[r2SCAN meta-GGA] Sc2CH2 [I-4m2]: CBM effective mass = 1.93 m0
[DFT (PBE)] Y2Al5BN8 [P3m1], at 9 GPa: CBM effective mass = 0.39 m0
[r2SCAN meta-GGA] In2GaYN4 [Pm], -2% uniaxial strain along [001]: CBM effective mass = 0.15 m0
[DFT-LDA] H₂InFeO₄ [Pm, no. 6] (remark: doubtful): CBM effective mass = 4.44 m0
[DFT (PBE)] CuAu-ordered Al₀.₅In₀.₅As, +2.4% biaxial strain in the (001) plane: CBM effective mass = 0.05 m0
[DFT (PBE)] ordered GeS₀.₂₅Se₀.₅Te₀.₂₅ [Cm, no. 8]: CBM effective mass = 0.21 m0
[DFT-LDA] B4N3P [Imm2]: CBM effective mass = 0.32 m0
[rev-vdW-DF2] SeBr [Aea2, no. 41], +1.6% biaxial strain in the (010) plane: CBM effective mass = 0.77 m0
[vdW-DF-C09] Si₂GeO₆ [C2, no. 5]: CBM effective mass = 0.59 m0
[DFT-LDA] In2GaAlO6 [Cm]: CBM effective mass = 0.24 m0
[DFT (PBE)] Au₃CsSe₂ [P3̄m1, no. 164] (remark: doubtful): CBM effective mass = 0.40 m0
[DFT (PBE)] Sn₃Ni₃Ti₂Hf [Imm2, no. 44], +0.8% uniaxial strain along [001] (remark: doubtful): CBM effective mass = 0.70 m0
[DFT (PBE)] Hf₈O₁₃ [R3̄, no. 148], +0.8% biaxial strain in the (10-10) plane (remark: doubtful): CBM effective mass = 0.72 m0
[DFT (PBEsol)] ordered Mg₀.₆Cd₀.₄O [I4/mmm, no. 139], +2.4% biaxial strain in the (100) plane, other dimensions held: CBM effective mass = 0.21 m0
[mBJ] ordered ZnS₀.₈Se₀.₂ [I4̄m2, no. 119], +1.2% biaxial strain in the (001) plane: CBM effective mass = 0.25 m0
[DFT (PBEsol)] Ta₂O₅ [Cmmm, no. 65] (remark: doubtful): CBM effective mass = 0.39 m0
[DFT (PBEsol)] In2YAl3N6 [Cm]: CBM effective mass = 0.21 m0
[PBE+D3(BJ)] ordered W₀.₅Mo₀.₅S₀.₅Se₁.₅ [Cm, no. 8] (remark: doubtful): CBM effective mass = 0.53 m0
[r2SCAN meta-GGA] KH₂N [I4̄, no. 82]: CBM effective mass = 0.59 m0
[DFT (PBEsol)] MgLiRbF₄ [P4/mmm, no. 123]: CBM effective mass = 0.56 m0
[r²SCAN+rVV10] m-HfO₂, +1.2% biaxial strain in the (001) plane: CBM effective mass = 1.41 m0
[DFT-LDA] HgCs₄P₂ [R3̄m, no. 166]: CBM effective mass = 0.29 m0
[DFT-LDA] PbTiI6 [R3] (remark: doubtful): CBM effective mass = 2.65 m0
[r²SCAN+D3(BJ)] InGaAl4Sb6 [P3m1]: CBM effective mass = 0.07 m0
[GFN1-xTB (tight binding)] SiC₃ [Imm2, no. 44], +2% uniaxial strain along [100]: CBM effective mass = 0.73 m0
[DFT-LDA] tetragonal GeS2 [I-42d], -1.5% biaxial strain in the (110) plane: CBM effective mass = 0.63 m0
[r2SCAN meta-GGA] ordered Zr₀.₈Hf₀.₂O₂ [Immm, no. 71], at 6 GPa: CBM effective mass = 0.87 m0
[PBEsol+D3] CdZnS2 [P3m1], +3% biaxial strain in the (11-20) plane: CBM effective mass = 0.13 m0
[DFT (PBE)] Mg3SSe2 [Imm2]: CBM effective mass = 0.21 m0
[DFT (PBEsol)] Cd₆Se₅Te [Cm, no. 8], -1.6% biaxial strain in the (100) plane: CBM effective mass = 0.07 m0
[r²SCAN+rVV10] TaBiPb₂O₆ [Amm2, no. 38]: CBM effective mass = 0.53 m0
[PBE+D3(BJ)] InGa3TeSe3 [P3m1]: CBM effective mass = 0.08 m0